Computed values

| Crystal | Space group | Method | Calculated band gap [eV] |
|---|---|---|---|
| Na2Cd(SeO4)2·2H2O | P21/c | HSE06 | 5.14 |